Q: What does DD-RSH-CAM give for interstitial Ge in Bi12GeO20 (I23) (remark: further charges may be stable)?
A: The transition level above valence band (+4/+2) is 2.14 eV, the transition level below conduction band (+4/+2) is 2.13 eV, the transition level above valence band (+2/0) is 3.86 eV, the transition level below conduction band (+2/0) is 0.41 eV, the transition level above valence band (0/-2) is 4.04 eV and the transition level below conduction band (0/-2) is 0.23 eV.